Calculated properties

According to r2SCAN meta-GGA, the (331) surface of Ni2BeSi (Fm-3m) (no spin) has a surface energy of 1.91 J/m2.